Calculated properties

We ran HSE06 on the (100) surface plane of Sc6Zr2O (C2/m, monoclinic) (11.6 Å thick) and found that its DOS near E_F (about ±0.2 eV) is 0.654 states/eV per atom. We ran HSE06 on silicon-site antimony (site 2 of 5) in ordered W0.6Mo0.4Si2 (I4/mmm, tetragonal) (dopant: Sb, 10%) and found that its DOS near E_F (about ±0.4 eV) is 0.164 states/eV per atom. When silver-site copper in AgSn5 (Fmmm, orthorhombic) (1/4 substitution) is calculated with HSE06, the energy of substitution is -0.1 eV. We ran PBEsol on Ta3MoAsP3 (Amm2, orthorhombic) and found that its K_0 is 211 GPa. We ran r²SCAN+D3(BJ)-ATM on BaTiO3 (C2221, orthorhombic) and found that its computed widest gap in the density of states around E_F is 2.478 eV and its computed HOMO-LUMO gap is 2.478 eV. In experiments on BaTiO3 (P4mm), the band gap is 3.2 eV (undoped). When As substituting for N in In4NP3 (Amm2) (1 in 4) is calculated with HISS, the computed widest gap in the density of states around E_F is 0.445 eV and the computed HOMO-LUMO gap is 0.445 eV. We ran PBEsol on Y3ZnGa3Ge2 (P-62m, hexagonal) and found that its minimum optical phonon frequency ω_min at the Γ point (imaginary modes negative) is 77.64 cm-1. We ran PBEsol on YIrSn (Pnma, orthorhombic) and found that its DOS near E_F (about ±0.4 eV) is 0.540 states/eV per atom.